{"compound": "amorphous SiO2 with 4.1 OH per nm²", "system": "band of the skeletal bend at CH bonded to two C and Ru (mixed with the bend of CH bonded to two C and Ru; skeletal bend at Ru bonded to five C and two O; one mode per cell) at the reacting site before the step O-H* + O-Ru(EtCp)* → (O)2Ru* + EtCpH (earlier: Ru(EtCp)(dmpd) binds at O-H and loses dmpd as Hdmpd; dmpd = 2,4-dimethylpentadienyl), 1.5 nm² cell", "method": "r2SCAN+rVV10", "remark": "such values missed their lab check in r2SCAN+rVV10; one small patch, and a learned potential made the glass", "harmonic wavenumber [cm-1]": 830}